Pb5Se4Te (R-3m) (+2% biaxial strain in the (0001) plane) was studied in GFN1-xTB (tight binding), where its E_strained − E_unstrained equals 5.792 meV per atom and its ⟨σ∥⟩ (tension positive) equals 1.702 GPa.
Within SCAN, CdLaSi₂ (P3̄m1) (remark: doubtful: it includes the strain energy of another functional's geometry) is found to have a formation energy per atom of -0.38 eV per atom.
FePdPt₂ (P4/mmm) (+1.5% uniaxial strain along [110]) was studied in PET-OMat-S (machine-learned potential), where its lowest zone-center optical phonon frequency (negative if imaginary) equals 102.5 cm^-1.
Within GLLB-SC, CdCN₂ (cadmium carbodiimide) (I4̄2d) (-0.75% biaxial strain in the (100) plane) is found to have a calculated band gap Eg of 4.61 eV.
Within LDA, GeO₄Rh (Cmmm) (-1% uniaxial strain along [010]) is found to have a mean density of states in a window of roughly ±0.2 eV centred on EF of 0.464 states/eV per atom, an E_strained − E_unstrained of 1.707 meV per atom and a longitudinal stress in uniaxial tension (+) or compression (−) of -5.835 GPa.
Within HSE06, HfNbO₄ (I4̄m2) (at 8 GPa) is found to have a calculated band gap Eg of 0.00 eV.
Within PBEsol, ordered Sn₀.₁₂₅Ge₀.₆₂₅Si₀.₂₅ (Amm2) (remark: without LO-TO splitting) is found to have a highest phonon wavenumber at q = 0 (without LO–TO splitting) of 371 cm^-1.
Within DD-RSH-CAM, HfN₂Zn (I4₁/amd) is found to have a calculated band gap Eg of 2.16 eV.
ScWV4 (F-43m) was studied in HSE12, where its lowest zone-center optical phonon frequency (negative if imaginary) equals -262.0 cm^-1.
Within r²SCAN+rVV10+SOC, GeK₄Se₂SnTe₂ (Pm) is found to have a calculated minimum direct band gap of 1.361 eV.
Within LDA, Al₂Cu₂Ga (P3̄m1) is found to have a formation energy per atom of -0.15 eV per atom.
AsFeSb (Pmn2₁) was studied in PET-OMat-S (machine-learned potential), where its lowest zone-center optical phonon frequency (negative if imaginary) equals 90.14 cm^-1.
Within LDA, Br₆InRb (P1) is found to have a calculated minimum direct band gap of 2.168 eV.
Within PBEsol, B₂GeMgN₄ (I4̄2m) (at 16 GPa) is found to have a calculated band gap Eg of 3.04 eV.
Within PET-MAD-S 1.6 (machine-learned potential), Ti2VMoC4 (P2/m) is found to have a polycrystalline shear modulus in the Voigt-Reuss-Hill approximation of 154.3 GPa, a Young's modulus E in the Hill approximation of 384.2 GPa, a Voigt-Reuss-Hill Poisson ratio ν_VRH of 0.245, a speed of sound (longitudinal, polycrystalline) of 8.649 km/s, a transverse acoustic velocity vT in polycrystalline form of 5.027 km/s and a Debye temperature from elastic wave velocities of 773.9 K.
orthorhombic SiSe2 (Ibam) was studied in PBEsol+D3(BJ), where its calculated minimum direct band gap equals 1.880 eV.